When CuGaSe2 (I-42d) is measured, the cohesive energy is 3.456 eV per atom (mass spectrometry). When CuGaSe2 (chalcopyrite, I-42d) is measured, the density is 5.56 g/cm³. Calculations on CuAu-type CuGaSe2 with r²SCAN yield a calculated density of 5.55 g/cm3 and an E_coh of 3.51 eV per atom.
With r²SCAN, we obtain for Ba4Nb4O11 in P4/mmm a calculated density of 6.58 g/cm3, an E_coh of 6.38 eV per atom and a total density of states (TDOS) at E_F of 0.25 per eV per atom.
With r2SCAN+rVV10, we obtain for Mg3MnS4 in P-43m a calculated density of 2.39 g/cm3, a decomposition energy (negative if stable) of 56 meV per atom and an E_coh of 4.15 eV per atom.
With r2SCAN+rVV10, we obtain for HfZr2O5Te in Pmmn a calculated density of 7.58 g/cm3, a decomposition energy (negative if stable) of 46 meV per atom and an E_coh of 7.25 eV per atom.
With r2SCAN+rVV10, we obtain for Rb2Sb4S7 in P21/c a calculated density of 4.00 g/cm3, a decomposition energy (negative if stable) of 6 meV per atom and an E_coh of 3.31 eV per atom.
As measured, CsO2 (I4/mmm) has a density of 3.77 g/cm³ (292 K, pycnometry in toluene). Calculations on CsO2 in Immm with r2SCAN+U yield a calculated density of 3.89 g/cm3.
With r²SCAN, we obtain for MnBe4Al in F-43m a calculated density of 3.41 g/cm3, a decomposition energy (negative if stable) of -46 meV per atom and a total density of states (TDOS) at E_F of 0.35 per eV per atom.
Calculations on KMnS2 in C2/c with r2SCAN+rVV10 yield a calculated density of 2.56 g/cm3, a decomposition energy (negative if stable) of 53 meV per atom and an E_coh of 3.76 eV per atom.
Calculations on NaCo2Se2 in P-3m1 with r²SCAN yield a calculated density of 5.11 g/cm3, a decomposition energy (negative if stable) of 83 meV per atom, an E_coh of 3.61 eV per atom and a total density of states (TDOS) at E_F of 0.19 per eV per atom.
With r2SCAN+rVV10, we obtain for K2SrTe2 in P-3m1 a calculated density of 3.49 g/cm3, a decomposition energy (negative if stable) of 83 meV per atom and an E_coh of 3.22 eV per atom.
With r2SCAN+U, we obtain for Cs2KFeF6 in Fm-3m a calculated density of 4.26 g/cm3 and a decomposition energy (negative if stable) of -45 meV per atom.
With r²SCAN, we obtain for K2PtTe in P6_3/mmc a calculated density of 4.76 g/cm3, an E_coh of 3.02 eV per atom and a total density of states (TDOS) at E_F of 0.245 per eV per atom.
In the lab, Sb2O3 (phase not stated) shows a density of 5.5 g/cm³ and a cohesive energy of 4.14 eV per atom (heats of formation). With PBE, we obtain for Sb2O3 in Pnma a calculated density of 6.19 g/cm3 and an E_coh of 4.02 eV per atom.
With PBE, we obtain for EuIn2 in Cmmm a calculated density of 7.52 g/cm3, a decomposition energy (negative if stable) of 103 meV per atom, an E_coh of 2.59 eV per atom and a total density of states (TDOS) at E_F of 0.83 per eV per atom.
Calculations on BeHPO4·5H2O in P1 with r2SCAN+rVV10 yield a calculated density of 1.50 g/cm3, a decomposition energy (negative if stable) of 14 meV per atom and an E_coh of 4.13 eV per atom.
As measured, TcCl4 (Pbca) has a density of 3.3 g/cm³. With r2SCAN+rVV10, we obtain for TcCl4 in I4/mmm a calculated density of 3.39 g/cm3, an E_coh of 3.17 eV per atom and a total density of states (TDOS) at E_F of 0.40 per eV per atom.
With r²SCAN, we obtain for K3Fe4Ni2As6 in C2/m a calculated density of 4.85 g/cm3, an E_coh of 3.58 eV per atom and a total density of states (TDOS) at E_F of 0.41 per eV per atom.
With r2SCAN+U, we obtain for Li2MoO2 in Immm a calculated density of 4.33 g/cm3.
In experiments on RbI (NaCl structure, Fm-3m), the cohesive energy is 2.71 eV per atom. In experiments on RbI (NaCl type, Fm-3m), the density is 3.55 g/cm³. Calculations on RbI in P6_3/mmc with r2SCAN+rVV10 yield a calculated density of 2.88 g/cm3 and an E_coh of 2.76 eV per atom.
With r²SCAN, we obtain for Cs2NiSb2 in Cmcm a calculated density of 4.96 g/cm3, a decomposition energy (negative if stable) of 26 meV per atom and an E_coh of 2.69 eV per atom.
With r²SCAN, we obtain for BaHg2Sb2 in P-3m1 a calculated density of 7.89 g/cm3, a decomposition energy (negative if stable) of 33 meV per atom, an E_coh of 2.12 eV per atom and a total density of states (TDOS) at E_F of 0.12 per eV per atom.
With r²SCAN, we obtain for Na2CoO3 in Cmc21 a calculated density of 3.03 g/cm3 and an E_coh of 4.02 eV per atom.
With r²SCAN, we obtain for Ni3VS4 in P-43m a calculated density of 4.10 g/cm3, a decomposition energy (negative if stable) of 5 meV per atom, an E_coh of 4.51 eV per atom and a total density of states (TDOS) at E_F of 0.30 per eV per atom.
Measurements on CuO (C2/c) find a cohesive energy of 741 kJ/mol (heats of formation). Measurements on CuO (tenorite, C2/c) find a density of 6.4 g/cm³. With r2SCAN+rVV10, we obtain for CuO in P4_2/mmc a calculated density of 6.20 g/cm3 and an E_coh of 4.28 eV per atom.
With r²SCAN, we obtain for Lu2ThPt2 in R-3 a calculated density of 13.54 g/cm3, a decomposition energy (negative if stable) of 87 meV per atom, an E_coh of 6.26 eV per atom and a total density of states (TDOS) at E_F of 0.95 per eV per atom.
Calculations on Na3RuO4 in P2/c with r²SCAN yield a calculated density of 4.20 g/cm3 and an E_coh of 4.21 eV per atom.
With r2SCAN+D4, we obtain for CONCl in P21 a calculated density of 1.83 g/cm3 and a decomposition energy (negative if stable) of 516 meV per atom.
Calculations on NiAs-type ZrTe with PBE yield a calculated density of 7.54 g/cm3, a decomposition energy (negative if stable) of 56 meV per atom, an E_coh of 5.16 eV per atom and a total density of states (TDOS) at E_F of 0.37 per eV per atom.
With r2SCAN+rVV10, we obtain for NaCrBr3 in P2_1/c a calculated density of 4.20 g/cm3 and an E_coh of 3.14 eV per atom.
Calculations on MgCoF6 in R-3 with r2SCAN+U yield a calculated density of 3.66 g/cm3 and a decomposition energy (negative if stable) of -22 meV per atom.
Calculations on SrNiRh in Imma with r²SCAN yield a calculated density of 7.75 g/cm3, an E_coh of 4.10 eV per atom and a total density of states (TDOS) at E_F of 0.70 per eV per atom.
With PBE, we obtain for MnPtAu2 in I4/mmm a calculated density of 16.23 g/cm3, a decomposition energy (negative if stable) of 104 meV per atom, an E_coh of 4.01 eV per atom and a total density of states (TDOS) at E_F of 0.33 per eV per atom.